Relaxed structures from a DFT study of O on As's site at the perfect screw dislocation in GaAs (F-43m)

They can include metastable forms and reference structures, such as a clean host or a free molecule. Learned potentials proposed many of the starting structures, and made any amorphous part.

The defect in the dipole's cell (As287Ga288O, charge -1), relaxed in r2SCAN:
576
Lattice="21.2493 -19.6576 2.0034 20.655 19.6576 -2.0062 0 0 16.0337" pbc="T T T"
Ga 30.108 10.223 -0.968
As 13.831 9.375 -0.777
As 27.782 9.442 -0.756
Ga 13.834 6.915 -0.692
As 25.475 6.165 -0.557
Ga 16.152 10.187 -0.607
Ga 23.129 10.256 -0.565
As 16.148 12.64 -0.58
Ga 25.433 13.553 -0.592
As 18.514 6.123 -0.505
Ga 20.827 6.961 -0.483
As 20.813 9.417 -0.53
As 23.117 12.714 -0.508
Ga 18.458 13.478 -0.483
Ga 18.546 3.67 -0.357
As 18.436 15.932 -0.34
Ga 20.734 16.783 -0.302
Ga 40.682 0.394 0.004
As 20.637 19.233 -0.048
Ga 5.783 0.483 0.113
As 25.703 -3.659 0.389
Ga 14.125 -2.956 0.384
As 5.684 2.923 0.384
Ga 35.952 3.603 0.446
Ga 28.015 -2.804 0.469
Ga 30.064 0.478 0.468
As 33.662 2.734 0.64
Ga 8 3.7 0.619
As 11.855 -3.884 0.695
As 8.006 6.166 0.73
As 30.407 -6.928 0.828
Ga 11.812 -6.302 0.776
Ga 31.287 6.943 0.913
As 10.334 9.409 0.974
As 31.292 9.405 0.988
As 9.461 -6.976 1.122
Ga 10.327 6.949 1.057
Ga 32.713 -6.108 1.174
As 32.698 -3.636 1.246
As 28.939 6.255 1.237
Ga 12.666 10.185 1.194
As 12.728 2.79 1.33
Ga 28.954 3.833 1.325
Ga 26.623 10.267 1.292
As 15.014 6.103 1.364
As 17.324 9.379 1.416
As 24.301 9.446 1.423
As 26.62 12.733 1.363
Ga 14.983 13.449 1.417
Ga 7.041 -2.769 1.529
Ga 15.032 3.643 1.518
As 21.997 6.15 1.529
Ga 17.334 6.924 1.473
Ga 24.312 6.988 1.454
Ga 19.639 10.216 1.473
As 19.625 12.671 1.517
Ga 21.936 13.512 1.52
As 4.74 -3.643 1.584
Ga 35.026 -2.92 1.577
As 26.667 2.901 1.605
As 10.714 -0.567 1.664
As 19.717 2.848 1.685
Ga 22.024 3.693 1.673
As 21.899 15.966 1.674
As 34.922 -0.479 1.932
Ga 12.949 0.373 1.92
Ga 26.613 0.431 1.93
As 17.511 -0.452 2.025
As 24.343 -0.399 2.002
Ga 2.265 0.435 1.997
Ga 19.808 0.401 1.971
Ga 37.225 0.374 2.006
As 6.953 -0.333 2.097
As 19.987 -16.814 2.288
Ga 22.293 -15.96 2.305
As 22.2 -3.694 2.29
Ga 17.575 -2.905 2.276
Ga 24.503 -2.839 2.328
As 22.275 -13.504 2.443
As 19.922 -6.991 2.443
Ga 22.232 -6.146 2.445
As 15.273 -3.753 2.405
As 37.168 2.814 2.39
Ga 4.525 3.73 2.405
Ga 17.616 -12.749 2.496
Ga 24.587 -12.663 2.516
As 17.617 -10.289 2.545
As 24.589 -10.205 2.545
Ga 19.929 -9.447 2.493
Ga 15.281 -6.209 2.54
As 15.304 -13.588 2.598
As 26.911 -6.901 2.602
As 29.267 -3.615 2.605
Ga 10.614 -2.915 2.615
Ga 26.903 -9.355 2.675
As 9.173 3.015 2.722
Ga 12.966 -9.485 2.762
As 12.971 -7.032 2.776
Ga 29.242 -6.081 2.774
Ga 32.479 3.646 2.751
As 32.474 6.109 2.852
Ga 29.992 0.638 2.977
Ga 30.115 10.243 3.045
Ga 9.072 0.609 3.068
As 11.521 6.114 3.132
As 33.92 -7.026 3.17
Ga 8.291 -6.104 3.19
Ga 11.523 3.647 3.228
Ga 31.579 -2.895 3.311
As 30.129 3.04 3.299
Ga 13.841 6.924 3.33
Ga 27.782 7.014 3.292
As 13.831 9.383 3.254
As 27.784 9.468 3.279
As 8.316 -3.632 3.363
Ga 16.155 10.187 3.405
Ga 23.127 10.246 3.444
As 16.15 12.639 3.434
Ga 25.431 13.539 3.41
As 18.507 6.111 3.504
As 25.469 6.186 3.46
Ga 20.823 6.952 3.524
As 20.811 9.409 3.477
As 23.115 12.704 3.498
Ga 18.459 13.481 3.531
As 36.23 -3.759 3.551
Ga 3.544 -2.837 3.648
As 16.221 2.816 3.587
Ga 25.492 3.73 3.584
Ga 38.525 -2.908 3.687
As 23.187 2.886 3.702
Ga 18.537 3.655 3.655
As 18.433 15.936 3.677
Ga 20.73 16.788 3.715
As 38.465 -0.457 3.944
As 27.894 -0.327 3.932
As 3.374 -0.396 3.988
As 20.96 -0.425 4.007
Ga 16.276 0.376 3.971
Ga 23.236 0.437 3.983
Ga 40.75 0.399 4.002
As 20.63 19.237 4
As 13.945 -0.48 4.073
Ga 5.644 0.439 4.075
Ga 33.906 0.366 4.053
As 23.471 -16.774 4.285
Ga 18.818 -16.001 4.331
As 18.74 -3.727 4.297
Ga 21.041 -2.875 4.267
As 31.668 -0.562 4.292
Ga 18.763 -6.181 4.442
As 25.697 -3.637 4.392
Ga 14.083 -2.926 4.392
As 5.703 2.908 4.395
As 18.798 -13.544 4.477
As 25.756 -13.474 4.526
Ga 21.108 -12.699 4.459
As 21.103 -10.242 4.499
Ga 23.417 -9.399 4.533
As 16.454 -7.022 4.532
As 23.411 -6.942 4.474
Ga 28.002 -2.764 4.452
Ga 35.984 3.627 4.459
Ga 14.142 -12.764 4.648
Ga 16.457 -9.478 4.568
Ga 25.726 -6.094 4.56
As 33.683 2.782 4.648
Ga 28.07 -12.651 4.696
As 14.146 -10.311 4.718
As 28.074 -10.199 4.701
As 11.748 -3.663 4.682
Ga 7.992 3.836 4.679
As 30.411 -6.962 4.839
Ga 11.762 -6.15 4.777
As 7.984 6.259 4.755
Ga 30.4 -9.414 4.926
Ga 31.283 6.938 4.921
As 10.337 9.421 4.987
As 31.289 9.4 4.995
As 9.454 -6.948 5.14
Ga 10.33 6.964 5.065
Ga 32.767 -6.291 5.169
As 32.813 -3.88 5.226
Ga 12.665 10.192 5.239
As 28.958 6.176 5.26
Ga 26.61 10.278 5.314
As 12.721 2.738 5.37
Ga 28.96 3.714 5.377
As 15.011 6.08 5.378
As 17.325 9.373 5.426
As 24.295 9.444 5.438
As 26.603 12.734 5.382
Ga 14.986 13.44 5.435
Ga 7.06 -2.812 5.503
Ga 15.03 3.614 5.539
As 21.992 6.152 5.542
Ga 17.331 6.915 5.484
Ga 24.305 6.986 5.474
Ga 19.641 10.213 5.481
As 19.633 12.67 5.525
Ga 21.944 13.515 5.527
As 4.747 -3.661 5.585
Ga 35.081 -2.959 5.567
As 26.645 2.927 5.608
Ga 9.037 0.556 5.676
As 19.717 2.849 5.696
Ga 22.023 3.698 5.686
As 21.913 15.971 5.68
As 35.141 -0.513 5.927
Ga 26.72 0.486 5.893
As 17.509 -0.458 5.981
As 6.826 -0.39 6.026
As 24.426 -0.38 6.005
Ga 19.797 0.4 5.965
Ga 37.379 0.37 6.012
Ga 12.855 0.331 6.136
Ga 2.27 0.436 6.054
As 20.005 -16.811 6.297
Ga 22.304 -15.961 6.312
As 22.213 -3.682 6.307
Ga 17.567 -2.907 6.274
Ga 24.518 -2.823 6.344
As 15.266 -3.76 6.389
As 37.196 2.805 6.391
Ga 4.524 3.731 6.391
As 22.284 -13.505 6.452
Ga 17.627 -12.736 6.507
Ga 24.594 -12.661 6.526
Ga 19.937 -9.438 6.506
As 19.93 -6.981 6.458
Ga 15.279 -6.215 6.538
Ga 22.242 -6.136 6.458
As 15.316 -13.571 6.616
As 17.624 -10.278 6.56
As 24.588 -10.207 6.553
As 26.901 -6.925 6.602
As 29.224 -3.648 6.584
Ga 12.962 -9.484 6.739
Ga 26.906 -9.38 6.676
As 12.962 -7.028 6.725
As 9.168 2.873 6.654
Ga 29.221 -6.102 6.767
Ga 10.612 -3.015 6.829
Ga 32.444 3.624 6.786
As 31.669 -0.609 6.85
As 32.461 6.094 6.86
Ga 31.577 -3.027 7.11
As 10.697 -0.588 7.085
As 11.506 6.11 7.136
Ga 30.108 10.227 7.056
As 33.915 -7.016 7.243
Ga 8.27 -6.111 7.214
Ga 11.478 3.647 7.204
As 30.135 2.857 7.336
Ga 13.837 6.904 7.34
Ga 27.785 6.996 7.287
As 13.837 9.36 7.268
As 27.781 9.45 7.282
As 8.273 -3.652 7.404
Ga 16.157 10.18 7.415
As 16.154 12.633 7.447
Ga 25.433 13.554 7.429
As 18.514 6.123 7.516
As 25.472 6.174 7.473
Ga 20.826 6.961 7.537
As 20.813 9.417 7.49
Ga 23.128 10.256 7.456
As 23.117 12.714 7.512
Ga 18.463 13.473 7.538
As 36.231 -3.771 7.575
As 16.244 2.82 7.606
Ga 25.5 3.717 7.627
Ga 38.52 -2.911 7.708
Ga 3.561 -2.829 7.651
As 23.191 2.884 7.714
Ga 18.546 3.67 7.665
As 18.438 15.926 7.686
Ga 20.735 16.781 7.72
Ga 33.802 0.296 7.852
As 38.428 -0.467 8.024
As 3.481 -0.384 8.008
As 20.959 -0.417 8.014
As 27.79 -0.379 7.971
Ga 16.433 0.382 7.979
Ga 23.265 0.434 7.984
Ga 40.712 0.396 8.048
As 20.647 19.23 7.991
As 14.19 -0.503 8.062
Ga 5.784 0.484 8.132
Ga 30.02 0.521 8.237
As 23.468 -16.769 8.303
Ga 18.834 -15.994 8.339
As 18.73 -3.719 8.304
Ga 21.035 -2.868 8.275
As 25.71 -3.648 8.401
Ga 14.125 -2.955 8.403
As 5.685 2.925 8.403
Ga 35.97 3.591 8.449
As 18.808 -13.54 8.484
As 25.761 -13.469 8.54
Ga 21.116 -12.696 8.466
As 21.11 -10.241 8.508
Ga 23.423 -9.397 8.544
As 16.443 -7.016 8.542
As 23.417 -6.943 8.484
Ga 18.755 -6.176 8.451
Ga 28.025 -2.792 8.491
Ga 16.446 -9.476 8.579
Ga 25.733 -6.099 8.569
As 33.671 2.712 8.625
Ga 8 3.703 8.637
Ga 14.129 -12.756 8.66
Ga 28.068 -12.624 8.742
As 14.125 -10.29 8.727
As 28.075 -10.174 8.727
As 11.855 -3.883 8.714
As 8.007 6.171 8.749
As 30.404 -6.934 8.84
Ga 11.813 -6.301 8.796
Ga 30.406 -9.397 8.94
Ga 31.287 6.935 8.933
As 10.333 9.418 8.993
As 31.291 9.397 9.007
As 9.461 -6.973 9.142
Ga 10.327 6.955 9.076
Ga 32.713 -6.14 9.189
As 32.71 -3.664 9.239
Ga 12.658 10.207 9.223
As 12.727 2.789 9.349
As 28.96 6.189 9.263
Ga 26.621 10.272 9.321
Ga 28.997 3.745 9.365
As 15.016 6.1 9.39
As 17.325 9.38 9.439
As 24.3 9.449 9.445
As 26.619 12.736 9.387
Ga 14.98 13.46 9.433
Ga 7.041 -2.769 9.547
Ga 15.032 3.64 9.54
Ga 17.334 6.925 9.494
Ga 24.309 6.991 9.481
Ga 19.639 10.216 9.493
As 19.626 12.671 9.54
Ga 21.935 13.512 9.54
As 4.741 -3.642 9.604
Ga 35.039 -2.939 9.554
As 26.685 2.89 9.623
As 21.996 6.151 9.551
As 10.713 -0.567 9.68
As 19.719 2.849 9.707
Ga 22.025 3.695 9.699
As 21.899 15.965 9.696
As 34.836 -0.52 9.929
Ga 12.947 0.372 9.939
As 17.512 -0.452 10.049
As 24.418 -0.389 10.039
Ga 37.164 0.349 10.032
Ga 2.271 0.437 10.024
Ga 19.81 0.401 10.002
Ga 26.717 0.426 9.993
As 6.956 -0.332 10.115
As 19.997 -16.81 10.316
Ga 22.301 -15.953 10.329
As 22.213 -3.687 10.31
Ga 17.575 -2.905 10.297
As 15.273 -3.755 10.425
Ga 24.522 -2.834 10.351
As 37.142 2.788 10.41
Ga 4.528 3.736 10.425
As 22.282 -13.497 10.465
Ga 17.618 -12.752 10.512
Ga 24.595 -12.651 10.535
Ga 19.932 -9.446 10.511
As 19.927 -6.988 10.461
Ga 22.239 -6.141 10.463
As 15.306 -13.597 10.612
As 17.619 -10.291 10.563
As 24.603 -10.189 10.563
As 26.939 -6.866 10.615
Ga 15.28 -6.211 10.561
As 29.316 -3.53 10.612
Ga 10.613 -2.914 10.633
Ga 26.919 -9.329 10.691
As 9.174 3.018 10.739
Ga 12.965 -9.49 10.783
As 12.97 -7.036 10.795
Ga 29.279 -6.024 10.783
Ga 30.326 0.37 10.774
Ga 32.471 3.625 10.767
As 32.475 6.087 10.864
Ga 9.074 0.612 11.085
As 11.521 6.119 11.149
Ga 30.114 10.235 11.064
As 33.908 -6.993 11.205
Ga 8.291 -6.104 11.211
Ga 31.638 -2.634 11.212
Ga 11.523 3.65 11.246
As 30.195 2.823 11.29
Ga 13.838 6.934 11.349
Ga 27.797 6.981 11.305
As 13.827 9.398 11.273
As 27.789 9.444 11.293
As 8.316 -3.631 11.382
O 31.823 -0.699 11.437
Ga 16.152 10.198 11.423
Ga 25.429 13.545 11.429
As 18.506 6.112 11.522
As 25.476 6.175 11.477
Ga 20.82 6.954 11.542
As 20.81 9.41 11.496
Ga 23.125 10.248 11.463
As 16.14 12.652 11.454
As 23.115 12.705 11.517
Ga 18.453 13.484 11.549
As 36.206 -3.751 11.569
As 16.221 2.813 11.605
Ga 25.508 3.718 11.604
Ga 38.505 -2.913 11.703
Ga 3.543 -2.835 11.667
As 23.2 2.881 11.72
Ga 18.535 3.656 11.672
As 18.419 15.938 11.695
Ga 20.719 16.787 11.731
As 28.113 -0.34 11.945
As 38.419 -0.465 11.965
As 3.381 -0.395 12.009
As 20.986 -0.425 12.026
Ga 33.508 0.154 12.013
Ga 16.27 0.373 11.989
Ga 23.275 0.43 12.008
Ga 40.715 0.394 12.022
As 20.621 19.235 12.008
As 13.94 -0.482 12.09
Ga 5.649 0.441 12.094
As 23.474 -16.771 12.308
As 18.744 -3.729 12.314
Ga 21.047 -2.875 12.284
Ga 18.8 -16.015 12.352
As 25.722 -3.634 12.408
Ga 14.08 -2.928 12.41
As 5.707 2.911 12.412
As 18.787 -13.557 12.496
As 25.761 -13.466 12.545
Ga 21.101 -12.704 12.478
As 21.103 -10.246 12.516
As 16.454 -7.029 12.549
As 23.421 -6.939 12.49
Ga 18.763 -6.184 12.46
Ga 28.033 -2.761 12.493
Ga 35.895 3.527 12.477
Ga 16.453 -9.487 12.586
Ga 23.419 -9.397 12.551
Ga 25.739 -6.088 12.578
Ga 14.141 -12.783 12.667
Ga 28.075 -12.636 12.713
As 14.144 -10.327 12.736
As 28.081 -10.18 12.717
As 11.746 -3.666 12.699
As 33.564 2.642 12.665
Ga 7.995 3.842 12.695
Ga 11.76 -6.153 12.795
As 7.987 6.266 12.77
Ga 30.405 -9.383 12.94
As 30.409 -6.921 12.851
Ga 31.283 6.916 12.939
As 10.334 9.439 12.997
As 31.288 9.383 13.009
Ga 32.725 -6.129 13.147
Ga 10.332 6.977 13.079
As 9.453 -6.955 13.157
As 32.736 -3.674 13.221
Ga 12.649 10.25 13.233
As 28.977 6.103 13.252
Ga 26.611 10.276 13.319
As 12.721 2.739 13.385
Ga 29.008 3.615 13.386
As 15.011 6.082 13.39
As 17.323 9.377 13.44
As 26.603 12.731 13.394
Ga 7.06 -2.811 13.521
Ga 17.33 6.919 13.499
Ga 24.306 6.982 13.485
As 24.296 9.441 13.451
Ga 19.639 10.216 13.498
As 19.63 12.673 13.541
Ga 14.969 13.467 13.45
Ga 21.942 13.517 13.543
As 4.747 -3.658 13.602
Ga 35.053 -2.926 13.588
As 26.668 2.9 13.618
Ga 15.029 3.615 13.554
As 21.992 6.151 13.555
Ga 9.039 0.56 13.693
As 19.718 2.848 13.708
Ga 22.025 3.697 13.696
As 21.91 15.973 13.693
As 34.947 -0.506 13.926
Ga 26.845 0.463 13.907
As 17.508 -0.461 13.992
As 6.831 -0.388 14.044
As 24.502 -0.382 14.013
Ga 37.234 0.348 13.99
Ga 19.795 0.397 13.97
Ga 2.263 0.435 14.067
Ga 12.852 0.331 14.152
As 19.99 -16.817 14.317
Ga 22.294 -15.965 14.33
As 22.222 -3.685 14.321
Ga 17.565 -2.91 14.288
As 15.265 -3.764 14.404
Ga 24.532 -2.825 14.357
As 37.151 2.785 14.412
Ga 4.523 3.73 14.406
As 22.28 -13.508 14.469
Ga 17.592 -12.777 14.525
Ga 24.592 -12.659 14.543
Ga 19.924 -9.454 14.522
As 19.927 -6.993 14.473
Ga 22.242 -6.142 14.472
As 15.274 -13.641 14.634
As 17.608 -10.307 14.576
As 24.591 -10.204 14.57
As 26.913 -6.911 14.622
Ga 15.277 -6.219 14.554
As 29.261 -3.61 14.613
Ga 26.911 -9.369 14.695
As 12.96 -7.036 14.741
As 9.169 2.876 14.669
Ga 12.959 -9.494 14.756
Ga 29.233 -6.064 14.793
Ga 10.611 -3.015 14.846
Ga 32.387 3.589 14.83
As 31.627 -0.385 14.927
As 32.452 6.07 14.881
As 10.696 -0.588 15.103
As 11.505 6.115 15.148
As 33.884 -6.939 15.221
Ga 8.27 -6.112 15.229
Ga 31.574 -2.774 15.176
Ga 11.479 3.65 15.218
Ga 27.789 6.986 15.266
As 8.273 -3.653 15.42
As 30.099 2.822 15.421
As 36.201 -3.746 15.601
As 16.244 2.819 15.619
Ga 25.504 3.707 15.63
Ga 38.498 -2.905 15.724
Ga 3.558 -2.828 15.666
As 23.19 2.88 15.719
As 38.386 -0.459 15.991
As 3.479 -0.384 16.019
As 20.955 -0.422 16.01
As 27.825 -0.385 16.042
Ga 33.683 0.283 15.994
Ga 16.433 0.381 15.99
Ga 23.262 0.429 15.961
As 14.19 -0.503 16.076
As 23.465 -16.77 16.317
As 18.728 -3.723 16.317
Ga 21.033 -2.871 16.283
Ga 18.798 -16.01 16.353
As 18.79 -13.555 16.501
Ga 21.102 -12.707 16.48
As 21.101 -10.251 16.523
As 23.41 -6.952 16.501
Ga 18.752 -6.18 16.465
As 25.76 -13.471 16.555
Ga 16.44 -9.484 16.592
Ga 23.415 -9.406 16.559
As 16.44 -7.023 16.556
Ga 25.725 -6.109 16.585
Ga 14.114 -12.774 16.675
As 14.121 -10.303 16.741
As 28.076 -10.174 16.744
Ga 28.068 -12.624 16.757
Ga 30.407 -9.39 16.957
